monoclinic ZrO2 (space group P21/c), Hf on Zr's site next to Y on Zr's site, charge +1, spin 1, about C1 symmetry, nucleus: O with 2 Zr at 2.18 to 2.20 Å and 1 Y at 2.37 Å, with the most spin
functional: hybrid DFT (HSE06)
principal component of A(¹⁷O) with the smallest absolute value: 39.1 MHz
intermediate-magnitude principal value of the ¹⁷O hyperfine tensor: 39.9 MHz
largest-magnitude principal value of the ¹⁷O hyperfine tensor: -144 MHz
A$_{iso}$^core(¹⁷O): 51.9 MHz

ordered Hf$_{0.5}$Zr$_{0.5}$O$_2$ (space group Pc, #7), titanium–aluminum defect pair (Ti$_{\mathrm{Hf}}$–Al$_{\mathrm{Hf}}$), polar orthorhombic phase, Hf and Zr in alternate (001) planes, charge -2, spin 1/2, about C1 symmetry, nucleus: O with 2 Zr at 2.09 to 2.22 Å, 1 Al at 2.10 Å and 1 Ti at 2.12 Å, 2.12 Å from the atom with the most spin
functional: hybrid DFT (HSE06)
principal component of A(¹⁷O) with the smallest absolute value: -1.79 MHz
intermediate-magnitude principal value of the ¹⁷O hyperfine tensor: 4.26 MHz
largest-magnitude principal value of the ¹⁷O hyperfine tensor: 4.78 MHz
A$_{iso}$^core(¹⁷O): 0.47 MHz